Calculated properties

Sc5Ir3 [P-1], neutral Ir interstitial, 32-atom cell
functional: HSE
density of states within about 0.4 eV of the Fermi level: 0.444 states/eV per atom

orthorhombic Mg2PtPd [Cmmm]
functional: BEEF-vdW
remark: doubtful: it includes the strain energy of another functional's geometry
formation energy: -0.79 eV/atom

Cs₂NaScH₆ [#225], neutral Na antisite on the Sc site, simulation box of 40 atoms
functional: SCAN+rVV10
calculated widest gap near the Fermi level: 2.712 eV
calculated gap between filled and empty levels: 0.169 eV

tetragonal Bi2O2Se [I4/mmm], Cd_Bi, 1 in 10
functional: LMBJ
largest spin moment on one atom: 0.177 μB

monoclinic Mg3Cd3S5Te [Cm], V_Mg× (next to 4 S), 36-atom cell
functional: r²SCAN
mean outward shift of the defect site's first shell of neighbours: 0.046 Å
largest shift of a host atom: 0.141 Å

monoclinic ordered Ta0.5Nb0.5P [C2], V_Nb× (site 2 of 2), 36-atom cell, from the pure elements
functional: BLYP
remark: doubtful: it includes the strain energy of another functional's geometry
formation energy: 3.30 eV

orthorhombic CuInS2 [Pnma], (100) facet, 19.2 Å film
functional: HSE
calculated smallest direct gap: 1.651 eV
experiment: bulk CuInS2 (chalcopyrite, I-42d): band gap 1.53 eV (300 K)

CaNiO3 [R-3c], (11-20) surface, 8.0 Å film
functional: PET-OMAD-S (machine-learned potential)
surface energy: 0.97 J/m2